Task: estimate the transition-state theory on ωB97M-V//r2SCAN+rVV10 result for HfCl4 adsorbed on (101) surface of α-cristobalite SiO2 with 4.9 single Si-OH groups per nm² (lateral cell area 1.63 nm², under 10 Pa of gas) (remark: not checked against measurements).
Answer: log10 of the fractional coverage of physisorbed or chemisorbed intact molecules in equilibrium with the gas at 250 °C, not counting reactions -2.6